Simulation summary

CH3C(CH2)NH adsorbed on Cu(111) / rev-vdW-DF2 (remark: this method missed its lab check) / formation energy (against CH4(g), NH3(g) and H2(g)): 2.89 eV
F interstitial in low-density amorphous InGaZnO4 (5.24 g/cm³), at a site where it rests at charge -1 as a fluoride ion, with F bonded to Zn at 2.13 Å, Zn at 2.17 Å, In at 2.28 Å, Fermi level at the conduction band minimum, against ½F2 / HSE (remark: a learned potential made the glass; not checked against measurements; one site in one model) / formation energy (charge -1): -3.10 eV
Zn(acac) adsorbed on Ni(111), acac: acetylacetonate / RPBE//rev-vdW-DF2 (remark: the same calculation in rev-vdW-DF2 missed its lab check) / formation energy (against Zn(s), CH4(g), H2O(g) and H2(g)): 5.45 eV
interstitial H in amorphous In-Zn oxide (In:Zn = 1:5), mean over 6 sites with 3 Zn around the site, Fermi level at the conduction band minimum, against ½H2 / HSE (remark: a learned potential made the glass; not checked against measurements) / formation energy (charge -1, counting only the hydride at -1): 1.03 eV
nitrogen incorporated in place of oxygen in an amorphous In-Ga-O network (In-to-Ga ratio of 1 to 2), at an O site originally bonded to Ga at 1.90 Å, Ga at 1.90 Å, Ga at 1.97 Å, In at 2.54 Å, Fermi level at the conduction band minimum, against ½N2 and ½O2 / HISS (remark: a learned potential made the glass; not checked against measurements, and a related check on crystals missed; a single hole may be bound too weakly; one site in one model) / formation energy (charge 0): 4.90 eV
Ni(CH3N(CH3)CH2CHN(CH3)CH3) adsorbed on Si-terminated NiSi2(111) / RPBE//rev-vdW-DF2 (remark: the same calculation in rev-vdW-DF2 missed its lab check) / formation energy (against Ni(s), CH4(g), NH3(g) and H2(g)): 7.22 eV
F interstitial in 1:1:2 (In:Ga:Zn) amorphous In-Ga-Zn oxide, at a site where it rests at charge -1 as a fluoride ion, with F bonded to Zn at 2.00 Å, Zn at 2.39 Å, In at 2.49 Å, Fermi level at the conduction band minimum, against ½F2 / DD-PBE0 (remark: a learned potential made the glass; not checked against measurements; one site in one model) / formation energy (charge -1): -3.46 eV
substitutional N at the O site in a-InGaZnO with In:Ga:Zn = 2:1:3, at an O site originally bonded to Ga at 1.78 Å, Zn at 1.88 Å, Zn at 1.97 Å, Fermi level at the conduction band minimum, against ½N2 and ½O2 / DD-PBE0 (remark: a learned potential made the glass; not checked against measurements, and a related check on crystals missed; one site in one model) / formation energy (charge +1): 5.27 eV / formation energy (charge -1): 3.91 eV
substitutional N at the O site in a-InGaZnO with In:Ga:Zn = 1:3:2, mean over sites, Fermi level at the conduction band minimum, against ½N2 and ½O2 / HISS (remark: a learned potential made the glass; not checked against measurements, and a related check on crystals missed) / formation energy (charge +1): 6.60 eV / formation energy (charge -1): 3.37 eV
N(CH3)2(ads) on Mo(321) / optB88-vdW//rev-vdW-DF2 (remark: the same calculation in rev-vdW-DF2 missed its lab check) / formation energy (against CH4(g), NH3(g) and H2(g)): -0.05 eV
SiI2CH2CHCH2 on the Ni/Si-terminated NiSi(010) surface (b < a < c setting) / rev-vdW-DF2 (remark: this method missed its lab check) / formation energy (against CH4(g), SiH4(g), HI(g) and H2(g)): -1.60 eV
interstitial H in non-crystalline In-Zn oxide of metal ratio In:Zn = 1:3, mean over 14 sites with 2 Zn around the site, Fermi level at the conduction band minimum, against ½H2 / HSE (remark: a learned potential made the glass; not checked against measurements; some of its traps are shallow in r2SCAN, and may ionise in a larger cell) / formation energy (charge -1, counting only the hydride at -1): 1.40 eV
CH3CHCHC(ads) on Ru(0001) / RPBE//rev-vdW-DF2 (remark: the same calculation in rev-vdW-DF2 missed its lab check) / formation energy (against CH4(g) and H2(g)): 4.19 eV
Ti(N(CH3)2) adsorbed on Si-terminated C54-TiSi2(111) / r2SCAN+rVV10//rev-vdW-DF2 (remark: the same calculation in rev-vdW-DF2 missed its lab check) / formation energy (against Ti(s), CH4(g), NH3(g) and H2(g)): 0.40 eV
HCOO on F-precovered Rh(111) (11.9 F/nm²), 1.01 nm² cell / RPBE//rev-vdW-DF2 (remark: the same calculation in rev-vdW-DF2 missed its lab check on clean surfaces) / formation energy (against H2O(g), CH4(g) and H2(g)): 3.73 eV / change in adsorption energy from the clean surface (positive if weaker): 1.73 eV
atomic O adsorbed on N-terminated ε-TaN(10-11) / RPBE//rev-vdW-DF2 (remark: the same calculation in rev-vdW-DF2 missed its lab check) / formation energy (against H2O(g) and H2(g)): -1.91 eV
Ru(cyclo[CH2CHCHCHCHCH])(CO)3 adsorbed on Ru/Si-terminated CsCl-type RuSi(110) / RPBE//rev-vdW-DF2 (remark: the same calculation in rev-vdW-DF2 missed its lab check) / formation energy (against Ru(s), CH4(g), H2O(g) and H2(g)): 13.85 eV
AlO on the Al-terminated (100) surface of RuAl / optB88-vdW//rev-vdW-DF2 (remark: the same calculation in rev-vdW-DF2 missed its lab check) / formation energy (against Al(s), H2O(g) and H2(g)): -1.46 eV
CH2CC adsorbed on W(110) / optB88-vdW//rev-vdW-DF2 (remark: the same calculation in rev-vdW-DF2 missed its lab check) / formation energy (against CH4(g) and H2(g)): 2.09 eV
P2 on the Si-terminated (111) surface of CoSi2 / r2SCAN+rVV10//rev-vdW-DF2 (remark: the same calculation in rev-vdW-DF2 missed its lab check; some starts fell apart, so it may be short-lived) / formation energy (against PH3(g) and H2(g)): -1.56 eV
O vacancy near the interface between amorphous HfO2 and monolayer WSe2, HfO2 on top, 6.3 Å into the amorphous HfO2 from interface 2, at a site bonded to 3 Hf, Fermi level at the VBM of monolayer WSe2, against O2 molecules / HSE06+D3(BJ) (remark: one site in one model; the defect moves or rebonds away from this site; not converged with the cell's size; a lower structure may be missing; not checked against measurements) / formation energy (charge +2): 1.46 eV
Rh(C2H5)(CO)2 adsorbed on Al/Rh-terminated RhAl(110) / rev-vdW-DF2 (remark: this method missed its lab check) / formation energy (against Rh(s), CH4(g), H2O(g) and H2(g)): 3.71 eV
F on O's site in amorphous In-Ga-Zn oxide (In:Ga:Zn = 2:1:1), at an O site originally bonded to Ga at 1.86 Å, Ga at 1.88 Å, Zn at 2.10 Å, In at 2.14 Å, Fermi level at the conduction band minimum, against ½F2 and ½O2 / DD-PBE0 (remark: a learned potential made the glass; not checked against measurements; one site in one model) / formation energy (charge +1): 0.29 eV
interstitial O in non-crystalline In-Ga oxide of metal ratio In:Ga = 2:1, at a site where it rests at charge 0 as a peroxide ion, with O bonded to Ga at 1.98 Å, In at 2.30 Å, In at 2.32 Å, and O bonded to Ga at 2.13 Å, In at 2.13 Å, Fermi level at the conduction band minimum, against ½O2 / HISS (remark: a learned potential made the glass; not checked against measurements, and a related check on crystals missed; one site in one model) / formation energy (charge 0): 1.15 eV / formation energy (charge -2): -1.78 eV